When CsTlCuAgBr3Cl in P1, no. 1 is calculated with PBEsol, the computed band gap is 2.48 eV. When calcium tin sulfide (CaSn2S3) in P-3m1, no. 164 is calculated with PET-MAD-S 1.6 (machine-learned potential), the formation energy is -1.08 eV per atom. We ran PBEsol on potassium aluminum gallium oxide (K3AlGa2O6) in C2/m, no. 12 and found that its density is 4.476 g/cm³, its mean distance to the nearest neighbour is 2.143 Å, its lattice constant a is 5.224 Å, its lattice constant b is 9.049 Å, its lattice constant c is 6.210 Å and its β of the conventional cell is 106.3 °. We ran LDA on Pb3STeSe in C2/m and found that its volume is 27.8 Å³ per atom. We ran PBEsol on Li2Be2PBi in P4mm, no. 99 and found that its computed smallest direct gap is 0.538 eV. We ran WC on ordered Zr0.5Ti0.5GeO4 in Immm, no. 71 and found that its computed smallest direct gap is 1.360 eV. When strontium calcium ruthenium selenide (Sr2CaRuSe6) in I4/m, no. 87 is calculated with SevenNet-0 (machine-learned potential), the shear modulus (Hill average) is 13.57 GPa, the Young's modulus (Hill average) is 37.34 GPa, the elastic constant C11 is 69.91 GPa, the elastic constant C12 is 50.98 GPa, the elastic constant C13 is 30.46 GPa and the elastic constant C33 is 86.86 GPa. When KLa2NbO6 in C2/m is calculated with TASK, the computed smallest direct gap is 5.100 eV. When the Ta-Rh compound TaRh in P4/nmm, no. 129 is calculated with MS-PBEl, the formation energy is -0.41 eV per atom. We ran SevenNet-0+D3(BJ) (machine-learned potential) on SiSbH in P3m1 and found that its volume is 23.0 Å³ per atom. When ordered MgBr0.5I1.5 in Pm, no. 6 (+1.5% uniaxial deformation along [010]) is calculated with r2SCAN+D3(BJ), the lowest optical phonon at the zone centre (negative if imaginary) is 65.46 cm⁻¹. When rhodium antimonide (Rh3Sb) in P63/mmc, no. 194 is calculated with HSE06, the computed band gap is 0.00 eV.